Q: What does LDA give for antipolar orthorhombic HfO2 (space group Pbca) with substitutional tantalum at 12.5% of cation sites and charge-compensating vacancies at 3.12% of cation sites (no applied stress, one SQS realization with cell contents Hf27Ta4O64) (remark: not checked against measurements)?
A: The energy above the polar orthorhombic phase (Pca2_1) is -19.3 meV per formula unit.

Q: What does r2SCAN+rVV10 give for HfO2:La,Gd (P21/c monoclinic), La on 6.25% and Gd on 6.25% of cation sites, compensating vacancies on 3.12% of O sites (no applied stress, one SQS realization with cell contents Hf28La2Gd2O62) (remark: not checked against measurements)?
A: The energy above the polar orthorhombic phase (Pca2_1) is -11.3 meV per formula unit.

Task: estimate the r2SCAN+rVV10 result for vacancy-compensated antipolar Pbca-ZrO2 (12.5 cation% Gd, 6.25 cation% Si, 3.12% of O sites vacant) (no applied stress, one SQS realization with cell contents Zr26Gd4Si2O62) (remark: not checked against measurements; the polar phase is strongly distorted).
Answer: energy above the polar orthorhombic phase (Pca2_1) -0.5 meV per formula unit

Task: estimate the PBEsol result for vacancy-compensated antipolar Pbca-Hf0.5Zr0.5O2 (3.12 cation% Y, 3.12 cation% Sc, 1.56% of O sites vacant) (no applied stress, one SQS realization with cell contents Hf15Zr15YScO63) (remark: not checked against measurements).
Answer: energy above the polar orthorhombic phase (Pca2_1) -10.5 meV per formula unit

Q: What does HSE06 on r2SCAN+rVV10 geometries give for the nonpolar Pbcn phase of HfO2 with 3.12% of the cations replaced by La, 3.12% by Sc and 1.56% of the O atoms removed for charge neutrality (no applied stress, one SQS realization with cell contents Hf30LaScO63) (remark: not checked against measurements)?
A: The energy above the polar orthorhombic phase (Pca2_1) is 13.3 meV per formula unit.

Q: What does r2SCAN+rVV10 give for P21/c Hf0.5Zr0.5O2 with 12.5% of the cations replaced by Ga, charge-balanced by O vacancies at 3.12% site concentration (no applied stress, one SQS realization with cell contents Hf14Zr14Ga4O62) (remark: not checked against measurements)?
A: The energy above the polar orthorhombic phase (Pca2_1) is -36.7 meV per formula unit.

Task: estimate the HSE06 on r2SCAN+rVV10 geometries result for HfO2:Al,Gd (P21/c monoclinic), Al on 3.12% and Gd on 3.12% of cation sites, compensating vacancies on 1.56% of O sites (no applied stress, one SQS realization with cell contents Hf30AlGdO63) (remark: not checked against measurements).
Answer: energy above the polar orthorhombic phase (Pca2_1) -62.2 meV per formula unit

Task: estimate the r2SCAN+rVV10 result for monoclinic Hf0.5Zr0.5O2 of space group P21/c doped with La at a 6.25% cation-site fraction and F at a 3.12% anion-site fraction (no applied stress, one SQS realization with cell contents Hf15Zr15La2O62F2) (remark: not checked against measurements).
Answer: energy above the polar orthorhombic phase (Pca2_1) -20.5 meV per formula unit

Task: estimate the r2SCAN+rVV10 result for Hf0.5Zr0.5O2:La,Sc (P21/c monoclinic), La on 6.25% and Sc on 6.25% of cation sites, compensating vacancies on 3.12% of O sites (no applied stress, one SQS realization with cell contents Hf14Zr14La2Sc2O62) (remark: not checked against measurements; the polar phase is strongly distorted).
Answer: energy above the polar orthorhombic phase (Pca2_1) -15.8 meV per formula unit

Q: What does r²SCAN give for antipolar orthorhombic (Pbca) ZrO2 with Sn on 3.12% of cation sites and uncompensated O vacancies on 3.12% of O sites (no applied stress, one SQS realization with cell contents Zr31SnO62) (remark: not checked against measurements)?
A: The energy above the polar orthorhombic phase (Pca2_1) is 0.3 meV per formula unit.

Task: estimate the r2SCAN+rVV10 result for HfO2:Al,Ge (P21/c monoclinic), Al on 12.5% and Ge on 6.25% of cation sites, compensating vacancies on 3.12% of O sites (no applied stress, one SQS realization with cell contents Hf26Al4Ge2O62) (remark: not checked against measurements; the polar phase is strongly distorted).
Answer: energy above the polar orthorhombic phase (Pca2_1) -66.3 meV per formula unit

Task: estimate the LDA result for ZrO2 with the monoclinic P21/c structure and dual cation substitution by Ca (3.12%) and Mo (3.12%) (no applied stress, one SQS realization with cell contents Zr30CaMoO64) (remark: not checked against measurements).
Answer: energy above the polar orthorhombic phase (Pca2_1) -34.7 meV per formula unit

Task: estimate the r²SCAN result for non-polar orthorhombic (Pbcn) HfO2 with Sc on 6.25% of the cation sites, compensating vacancies on 1.56% of the O sites and uncompensated vacancies on 1.56% of the O sites (no applied stress, one SQS realization with cell contents Hf30Sc2O62) (remark: not checked against measurements).
Answer: energy above the polar orthorhombic phase (Pca2_1) 48.4 meV per formula unit

Task: estimate the PBEsol result for O-deficient monoclinic Hf0.25Zr0.75O2 (P21/c) with 6.25% of O sites vacant and uncompensated (no applied stress, one SQS realization with cell contents Zr24Hf8O60) (remark: not checked against measurements).
Answer: energy above the polar orthorhombic phase (Pca2_1) -39.9 meV per formula unit

Task: estimate the HSE06 on r2SCAN+rVV10 geometries result for P42/nmc tetragonal Hf0.5Zr0.5O2:(La,F), La on 12.5% of cation sites, F on 6.25% of anion sites (no applied stress, one SQS realization with cell contents Hf14Zr14La4O60F4) (remark: the same calculation in r2SCAN+rVV10 missed its lab check; the tetragonal cell is distorted, and is tetragonal only on average).
Answer: energy above the polar orthorhombic phase (Pca2_1) 13.5 meV per formula unit

Q: What does LDA give for Hf0.5Zr0.5O2:Al,Ce (P21/c monoclinic), Al on 6.25% and Ce on 3.12% of cation sites, compensating vacancies on 1.56% of O sites (no applied stress, one SQS realization with cell contents Zr15Hf14Al2CeO63) (remark: not checked against measurements)?
A: The energy above the polar orthorhombic phase (Pca2_1) is -34.5 meV per formula unit.

Task: estimate the r²SCAN result for ZrO2 in the tetragonal P42/nmc structure with Sb replacing 6.25% of the cations, charge-balanced by vacancies on 1.56% of the O sites (no applied stress, one SQS realization with cell contents Zr30Sb2O63) (remark: the same calculation in r2SCAN+rVV10 missed its lab check).
Answer: energy above the polar orthorhombic phase (Pca2_1) 5.8 meV per formula unit

Q: What does HSE06 on r2SCAN+rVV10 geometries give for the non-polar Pbcn phase of HfO2 with 3.12% of the cations replaced by Sn (no applied stress, one SQS realization with cell contents Hf31SnO64) (remark: not checked against measurements)?
A: The energy above the polar orthorhombic phase (Pca2_1) is -16.3 meV per formula unit.

Task: estimate the r2SCAN+rVV10 result for P21/c ZrO2 with 6.25% of the cations replaced by Be, charge-balanced by O vacancies at 3.12% site concentration (no applied stress, one SQS realization with cell contents Zr30Be2O62) (remark: not checked against measurements).
Answer: energy above the polar orthorhombic phase (Pca2_1) -42.2 meV per formula unit

Q: What does HSE06 on r2SCAN+rVV10 geometries give for titanium-doped ZrO2, monoclinic P21/c polymorph, 6.25% cation-site doping (no applied stress, one SQS realization with cell contents Zr30Ti2O64) (remark: not checked against measurements)?
A: The energy above the polar orthorhombic phase (Pca2_1) is -64.2 meV per formula unit.

Q: What does r2SCAN+rVV10 give for Lu,Nb:HfO2, orthorhombic Pbcn, 6.25% Lu + 6.25% Nb on cation sites (no applied stress, one SQS realization with cell contents Hf28Lu2Nb2O64) (remark: not checked against measurements)?
A: The energy above the polar orthorhombic phase (Pca2_1) is 63.0 meV per formula unit.

Q: What does r2SCAN+rVV10 give for ZrO2 in the tetragonal P42/nmc structure with Ba replacing 6.25% of the cations, charge-balanced by vacancies on 3.12% of the O sites (no applied stress, one SQS realization with cell contents Zr30Ba2O62) (remark: this method missed its lab check; the tetragonal cell is distorted, and is tetragonal only on average)?
A: The energy above the polar orthorhombic phase (Pca2_1) is -10.2 meV per formula unit.

Task: estimate the r2SCAN+rVV10 result for antipolar orthorhombic (Pbca) HfO2 with Ca on 9.38% of the cation sites and compensating vacancies on 4.69% of the O sites (stress-free, one quasi-random Hf29Ca3O61 cell) (remark: not checked against measurements; the polar phase is strongly distorted; a more distorted form of the stress-free polar phase is lower).
Answer: energy above the polar orthorhombic phase (Pca2_1) -15.8 meV per formula unit

Q: What does LDA give for antipolar orthorhombic (Pbca) ZrO2 with Te on 12.5% of the cation sites (stress-free, one quasi-random Zr28Te4O64 cell) (remark: not checked against measurements)?
A: The energy above the polar orthorhombic phase (Pca2_1) is 5.0 meV per formula unit.

Q: What does r2SCAN+rVV10 give for P21/c Hf0.5Zr0.5O2 with 9.38% of the cations replaced by Ba, charge-balanced by O vacancies at 4.69% site concentration (no applied stress, one SQS realization with cell contents Zr15Hf14Ba3O61) (remark: not checked against measurements; a more distorted form of the stress-free polar phase is lower)?
A: The energy above the polar orthorhombic phase (Pca2_1) is -21.7 meV per formula unit.

Q: What does PBEsol give for tetragonal (P42/nmc) Hf0.5Zr0.5O2 with In on 12.5% of the cation sites and Nb on 12.5% of the cation sites (stress-free, one quasi-random Hf12Zr12In4Nb4O64 cell) (remark: the same calculation in r2SCAN+rVV10 missed its lab check)?
A: The energy above the polar orthorhombic phase (Pca2_1) is 33.9 meV per formula unit.

Task: estimate the PBEsol result for P21/c ZrO2 with 9.38% of the cations replaced by Mn, charge-balanced by O vacancies at 4.69% site concentration (no applied stress, one SQS realization with cell contents Zr29Mn3O61) (remark: not checked against measurements; a more distorted form of the stress-free polar phase is lower).
Answer: energy above the polar orthorhombic phase (Pca2_1) -40.5 meV per formula unit

Task: estimate the PBEsol result for Hf0.5Zr0.5O2:Al,Y (P21/c monoclinic), Al on 6.25% and Y on 6.25% of cation sites, compensating vacancies on 3.12% of O sites (no applied stress, one SQS realization with cell contents Hf14Zr14Al2Y2O62) (remark: not checked against measurements).
Answer: energy above the polar orthorhombic phase (Pca2_1) -47.1 meV per formula unit

Task: estimate the LDA result for ZrO2 in the tetragonal P42/nmc structure with La replacing 6.25% of the cations, charge-balanced by vacancies on 1.56% of the O sites (no applied stress, one SQS realization with cell contents Zr30La2O63) (remark: the same calculation in r2SCAN+rVV10 missed its lab check).
Answer: energy above the polar orthorhombic phase (Pca2_1) -16.0 meV per formula unit

Task: estimate the r²SCAN result for monoclinic (P21/c) HfO2 with Sb on 18.8% of the cation sites and compensating vacancies on 4.69% of the O sites (stress-free, one quasi-random Hf26Sb6O61 cell) (remark: not checked against measurements).
Answer: energy above the polar orthorhombic phase (Pca2_1) -15.0 meV per formula unit

Task: estimate the r2SCAN+rVV10 result for HfO2:La,Ce (P21/c monoclinic), La on 12.5% and Ce on 6.25% of cation sites, compensating vacancies on 3.12% of O sites (no applied stress, one SQS realization with cell contents Hf26La4Ce2O62) (remark: not checked against measurements; the polar phase is strongly distorted).
Answer: energy above the polar orthorhombic phase (Pca2_1) 40.3 meV per formula unit

Q: What does LDA give for HfO2 with the monoclinic P21/c structure and dual cation substitution by Ca (6.25%) and Mo (6.25%) (no applied stress, one SQS realization with cell contents Hf28Ca2Mo2O64) (remark: not checked against measurements)?
A: The energy above the polar orthorhombic phase (Pca2_1) is -36.6 meV per formula unit.